Within r2SCAN+rVV10, a vacuum-separated HfO2 (110) slab containing 8 cation layers and constructed from the monoclinic structure (space group P21/c) (2×1 lateral cell, bare surfaces) (remark: not checked against measurements) is found to have a mean interplanar spacing of cation planes 1 and 2 over both film surfaces, indexed from each surface inwards of 1.256 Å, a mean interplanar spacing of cation planes 2 and 3 over both film surfaces, indexed from each surface inwards of 2.256 Å, a mean interplanar spacing of cation planes 3 and 4 over both film surfaces, indexed from each surface inwards of 1.427 Å and a mean interplanar spacing of cation planes 4 and 5 over both film surfaces, indexed from each surface inwards of 2.163 Å.
An O atom (bonded to 3 In; 3.27 Å from the defect) at interstitial H (charge -1; as H on metal; nearest metals In at 1.7 Å, In at 2.0 Å, In at 3.0 Å, In at 3.1 Å and In at 3.1 Å) in amorphous-phase In2O3 was studied in HSE06 on r2SCAN geometries (remark: such values missed their lab check; a learned potential made the glass; usually not the lowest form at this charge; includes a lasting rearrangement of the glass), where its ¹⁷O quadrupolar coupling constant C_Q equals 4.02 MHz.
A Cl atom (in BCl2; bonded to B; one of 2 alike) of reacted BCl3 (split into CH3BCl2 (with CH3 from the slab, with no bond to the surface) and Cl (on Si)) on non-crystalline SiO2 carrying 4.1 Si-CH3 terminations per nm² of surface (surface concentration Γ = 0.69 nm⁻²) was studied in HSE06 ΔSCF on r2SCAN+rVV10 geometries (remark: not checked against measurements; one small patch, and a learned potential made the glass; other products may be lower), where its chemical shift ΔE_b of the chlorine 2p3/2 binding energy relative to chlorine bonded to boron in BCl3 vapour equals -1.50 eV.
gaseous Fe(iPr-amd)2 (iPr-amd: N,N'-diisopropylacetamidinato) was studied in ωB97M(2)//PBE0-D3(BJ), where its triplet energy relative to the quintet equals 22.2 kJ/mol.
Within r2SCAN+rVV10, adsorption structure of NH3 on unterminated cubic TaN(100), distorted (molecularly adsorbed at 0.65 per nm²) (remark: the thin slab distorts; the surface is metastable, as it has a lower form) is found to have a shortest bond from adsorbate N to surface Ta of 2.27 Å and a maximum change in N–H bond length upon adsorption of 0.005 Å.
MeSH adsorbed on bare Co(0001) (coverage 1.19 per nm², intact) was studied in r2SCAN+rVV10 (remark: at best metastable, as a reacted form is lower in r2SCAN+rVV10), where its net atoms-in-molecules (Bader) charge on the adsorbate equals -0.07 e, its change in surface work function due to the adsorbate equals -1.29 eV and its absolute Hirshfeld spin moment of the adsorbate equals 0.03 μB.
Within RPBE//rev-vdW-DF2, the reaction Ru(PhEt)(chd)* → Ru(chd)* + PhEt* on Ru(10-11) (PhEt: ethylbenzene, chd: 1,3-cyclohexadiene) (remark: the path may rise further; only an estimate, as no saddle converged) is found to have an activation energy (E_a) relative to the adsorbed reactant state of 1.13 eV and a transition-state energy referenced to the vapor-phase reactant of 1.08 eV.
Within transition-state theory on RPBE//r2SCAN+rVV10, the reaction SbH3(g) → SbH2* + H* (dissociative adsorption) at neighbouring atoms of two dimers in one row (bare Si and bare Si) on 2×1 reconstruction of the clean Si(001) surface (periodic surface cell, 2.36 nm²) (remark: r2SCAN+rVV10 missed its lab check on barriers; a state with two lone dangling bonds may have a lower, spin-polarized form) is found to have a log₁₀ of the rate of crossing the barrier from the gas, per free site, in s⁻¹, at p = 1 Torr and T = 800 °C of 2.1 and a log₁₀ of the rate of crossing the barrier from the gas, per free site, in s⁻¹, at p = 1 Torr and T = 1000 °C of 2.2.
Within RPBE ΔSCF on r2SCAN+rVV10 geometries, a C atom (bonded to H, 2 C and Hf; one of 5 alike) of intact adsorbed HfCp(NMe2)3 on bare NiAl(110) surface (surface concentration Γ = 1.08 nm⁻²) (remark: not checked against measurements; the hole is probably overscreened in this small cell; a charge-transfer final state, so the main line may lie higher) is found to have a core-level C 1s binding-energy shift (relative to C bonded to H, 2 C and Hf in gaseous HfCp(NMe2)3, after adding the adsorbate-free surface's work function) of 0.16 eV.
Within scalar-relativistic CCSD(T), an isolated system of one neutral nickel atom and one neutral mercury atom (ΔE = E_pair − ΣE_atom, lowest electronic state identified) (remark: not checked against measurements) is found to have an E_int at R = 1.4 Å of 31.11 eV, an E_int at R = 1.5 Å of 20.08 eV, an E_int at R = 1.6 Å of 13.04 eV, an E_int at R = 2 Å of 1.768 eV, an E_int at R = 2.2 Å of 0.410 eV and an E_int at R = 2.4 Å of -0.032 eV.
the gas-phase reaction CrO2(OiPr)2 → CrO2(OiPr) + OiPr was studied in a collision-limit estimate on CCSD(T)//PBE0-D3(BJ) (remark: not checked against measurements), where its log10(k∞,max/s⁻¹) at 200 °C equals -14.6, its log10(k∞,max/s⁻¹) at 300 °C equals -8.4 and its log10(k∞,max/s⁻¹) at 400 °C equals -4.0.
the aqueous cleavage of the In-As bond of InCl2(H2O)-AsH2 (a cluster model of InAs) by acid hydrolysis with H3O⁺ (3 further explicit waters, etchant at 1 mol/L, hydrolysis) was studied in ωB97M-V/C-PCM//B3LYP-D4 (remark: this method missed its lab check; the change with temperature is unreliable; the metal has fewer neighbors than in many solids, so may react far more easily than its film; the metal may hold too few waters; ωB97M-V's barriers on metals are below measured ones), where its per-bond log10 TST rate (rate in s⁻¹) for 1 M etchant at T = 80 °C equals -2.3 and its per-bond log10 TST rate (rate in s⁻¹) for 1 M etchant at T = 160 °C equals -1.4.